[DFT (r2SCAN)] SrPt2Ge2 in P21/c: calculated band gap = 0.00 eV